Calculated properties

compound & system & method & remark & result \\
\hline
α-cristobalite SiO2(101) with 4.9 single silanols per nm² & O atom (in C9H17HfN2O3; bonded to O and C; accepting an H bond from O) of the adsorbed product of the step O-Hf(C5H5)(NMe2)2* + O3 → O-Hf(NMe2)2(C5H5O3)* (earlier: HfCp(NMe2)3 binds at O-H and loses NMe2 as HNMe2), coverage 0.61 per nm² & r²SCAN ΔSCF on r²SCAN+rVV10 geometries & not checked against measurements; the product may have lower forms & initial-state (IS) contribution to the O 1s core-electron binding energy (CEBE) shift from O bound to another O atom in gaseous O$_{3}$ -0.72 eV \\
(0001)-oriented α-Al$_{2}$O$_{3}$ with its surface hydroxylated to 15.3 bridging OH per nm² & O atom (in a molecule with no bond to the surface; bonded to H and C; accepting an H bond from O, donating an H bond to O) of intact adsorbed hexafluoroacetylacetone (enol), surface coverage 0.73 nm⁻² & r²SCAN ΔSCF on r²SCAN+rVV10 geometries & its lab check passed, but had no case like this; at best metastable, as a reacted form is lower & O 1s CLS in the initial-state approximation, relative to the substrate peak 4.62 eV \\